## orthorhombic Ba3Pd4Sb4 (space group No. 47)
r2SCAN+rVV10 results
mean net atomic charge of Ba from Bader analysis: 1.31 e
mean net atomic charge of Pd from Bader analysis: -0.60 e
mean net atomic charge of Sb from Bader analysis: -0.38 e

## tetragonal ScTi2Nb (space group No. 123)
r²SCAN results
DOS(EF): 1.51 per eV per atom

## triclinic C12H11CuIN3O (space group No. 2)
r2SCAN+rVV10 results
∂Eg/∂p: -113 meV/GPa
theoretical hydrostatic deformation potential of the gap (dE_g/dlnV): 1.14 eV
theoretical slope of the minimum direct gap vs. ln(V/V0): 1.12 eV
bulk modulus of elasticity: 10.1 GPa

## Hf4Zr3 (space group P63/m)
r²SCAN results
enthalpy of formation: 0.01 eV atom⁻¹

## AgHf2TeO8 (space group Cmmm)
r²SCAN results
net spin moment: 0.00 μ_B/atom

## tetragonal MgPd2Te (space group No. 123)
r²SCAN results
hyperbolic window width: 0.00 eV
average interband ε₂ between 800 and 2500 nm: 13

## tetragonal LaAu2GaAl (space group No. 129)
r²SCAN results
absorption cross section per unit volume of a small sphere in water from 400 to 700 nm: 24 μm²/μm³
absorption cross section per unit volume of a small sphere in water from 700 to 1350 nm: 5.2 μm²/μm³

## LaMgGa2 (space group Pnma)
r²SCAN results
Bader volume averaged over La sites: 25.1 Å3
Bader volume averaged over Mg sites: 8.2 Å3
Bader volume averaged over Ga sites: 30.2 Å3

## Li2Sn(OH)6·2H2O (space group P21/c)
r2SCAN+rVV10 results
stiffness matrix element C44: 10.4 GPa
stiffness matrix element C55: 30.5 GPa
stiffness matrix element C66: 13.8 GPa
stiffness matrix element C15: -2.1 GPa
stiffness matrix element C25: 0.8 GPa
stiffness matrix element C35: 0.9 GPa

## tetragonal MgPt2Cu (space group No. 123)
r²SCAN results
modulus of rigidity: 70.2 GPa
Young's modulus: 185 GPa
Poisson ratio: 0.32
density: 13.8 g cm⁻³
bulk modulus of elasticity: 172 GPa
elastic anisotropy (universal index): 0.92

## orthorhombic CaSnSb (space group No. 63)
r2SCAN+rVV10 results
Vzz at the Sb nucleus: -35.6 ×10²¹ V/m²
electric field gradient asymmetry η at the antimony nucleus: 0.75
abs(CQ) for Sb: 467 MHz
highest pure quadrupole resonance frequency of antimony: 129 MHz

## hexagonal La3Mg3Pt2Au (space group No. 189)
r²SCAN results
minimum magnesium–gold bond distance d_min: 2.79 Å
minimum magnesium–platinum bond distance d_min: 3.01 Å
minimum lanthanum–platinum bond distance d_min: 3.12 Å

## BaNdGaO4 (space group P212121)
r²SCAN results
stiffness matrix element C44: 57.0 GPa
stiffness matrix element C55: 67.8 GPa
stiffness matrix element C66: 34.3 GPa

## monoclinic Li3FeO4 (space group No. 13)
r2SCAN+U shifted to the HSE06 gap results
theoretical absorption onset energy minus bandgap: 0.18 eV
direct absorption onset at α = 10 μm⁻¹: 2.96 eV
α at 589 nm (direct transitions only): 0.00 per μm
ideal solar conversion efficiency of a 0.5 micron thick PV cell without phonon-assisted absorption: 6.8 %

## tetragonal TiNbCu2Sn4 (space group No. 99)
r²SCAN results
Bader volume averaged over Ti sites: 12.3 Å3
Bader volume averaged over Nb sites: 17.3 Å3
Bader volume averaged over Cu sites: 14.5 Å3
Bader volume averaged over Sn sites: 22.7 Å3

## tetragonal NpCuAs2 (space group No. 129)
r²SCAN results
worst-axis ρ0λ: 339 ×10⁻¹⁶ Ω m²

## tetragonal Nb2Ru3In (space group No. 123)
r²SCAN results
stiffness matrix element C11: 293 GPa
stiffness matrix element C12: 211 GPa
stiffness matrix element C13: 152 GPa
stiffness matrix element C33: 322 GPa
stiffness matrix element C44: 85.3 GPa
stiffness matrix element C66: 100 GPa

## tetragonal CaIrBN (space group No. 129)
r²SCAN results
enthalpy of formation: -0.96 eV atom⁻¹

## monoclinic Ni2Rh2Zn3 (space group No. 12)
r²SCAN results
worst-axis ρ0λ: 16.9 ×10⁻¹⁶ Ω m²

## monoclinic RbO3 (space group No. 4)
r²SCAN results
largest sphere-integrated spin magnetisation: 0.29 Bohr magnetons
avg. spin splitting (VBM − 1 eV to VBM): 0.010 eV
avg. spin splitting (CBM to CBM + 1 eV): 0.015 eV
energy of the most stable non-altermagnetic spin configuration with respect to the most stable altermagnetic one: -0.1 meV per magnetic atom

## triclinic C10H16CaCuO10 (space group No. 2)
HSE06 results
max. abs. magnetic moment per Cu atom (within atomic spheres): 0.74 Bohr magnetons

## EuAmV2O8 (space group I-4m2)
r²SCAN results
minimum vanadium–oxygen bond distance d_min: 1.71 Å
minimum americium–oxygen bond distance d_min: 2.37 Å
minimum europium–oxygen bond distance d_min: 2.38 Å

## triclinic C36H34O4 (space group No. 2)
r2SCAN+rVV10 results
conduction-band density-of-states effective mass: 1.9 m0
effective density of states for electrons at T = 300 K: 6.7e+19 cm⁻³
gap to the next-higher conduction band: 0.33 eV
hole mass: 5.0 m0
m*_DOS,h: 7.3 m0
effective density of states for holes at T = 300 K: 5e+20 cm⁻³

## rhombohedral AgCoF3 (space group No. 167)
r2SCAN+U results
mean combined spin moment of each Co atom and the polarization it induces: 3 Bohr magnetons

## monoclinic Sc3PdSi3 (space group No. 12)
r²SCAN results
lightness (L*): 74
CIELAB a*: -1
color parameter b*: 1
C*ab: 2

## monoclinic Sr2CuReO6 (space group No. 12)
r2SCAN + spin-orbit coupling results
spin-orbit-induced spin splitting in the valence band: 0.00 meV
k-linear spin-splitting coefficient of the valence band: 0.00 eV Å
spin splitting of the conduction band: 0.00 meV
conduction-band spin-splitting coefficient α: 0.00 eV Å

## Pb3MgNb2O9 (space group Cm)
r2SCAN shifted to the HSE06 gap results
direct absorption onset at α = 1 μm⁻¹: 4.00 eV
theoretical absorption onset energy minus bandgap: 0.63 eV
direct absorption onset at α = 10 μm⁻¹: 4.41 eV
α at 589 nm (direct transitions only): 0.00 per μm
ideal solar conversion efficiency of a 0.5 micron thick PV cell without phonon-assisted absorption: 0.1 %

## Au4Ga2Bi3 (space group C2/m)
r²SCAN results
stiffness matrix element C44: 5.7 GPa
stiffness matrix element C55: 16.6 GPa
stiffness matrix element C66: 39.8 GPa
stiffness matrix element C15: 12.3 GPa
stiffness matrix element C25: 11.5 GPa
stiffness matrix element C35: -0.7 GPa

## stannite CuZn2InS4
GW (G0W0@r2SCAN) results
Z factor at the valence band edge: 0.71
quasiparticle residue at the bottom of the conduction band: 0.80

## orthorhombic Ca6Zn5In (space group No. 65)
r²SCAN results
ε′(633 nm): -2.3
Im(ε) at 633 nm: 9.5

## tetragonal SrCa2Sn9 (space group No. 123)
r²SCAN results
N(EF) including spin-orbit coupling: 0.27 per eV per atom

## tetragonal HgP2 (space group No. 96)
r2SCAN + spin-orbit coupling results
spin-orbit-induced spin splitting in the valence band: 60 meV
spin splitting of the conduction band: 0.00 meV